First-principles data

At the r2SCAN+rVV10 level, the reaction O-H* + (O)2GaEt* → (O)3Ga* + C2H6 (later ligand exchange; following O-H* + GaEt3 → O-GaEt2* + C2H6 and then O-H* + O-GaEt2* → (O)2GaEt* + C2H6; the grafted Ga is bonded to two O of the surface) on amorphous SiO2 with 4.1 OH/nm² (1.45 nm² cell) (remark: one patch of a glass that a learned potential made) shows a R(H-C) in the transition-state geometry, new bond of 1.39 Å, a R(Ga-O) in the transition-state geometry, new bond of 2.05 Å, a TS bond length of the O–H bond that is cleaved of 1.29 Å, a TS bond length of the Ga–C bond that is cleaved of 2.10 Å and a lower bound on ν‡ (imaginary mode, absolute value) of 1325 cm⁻¹.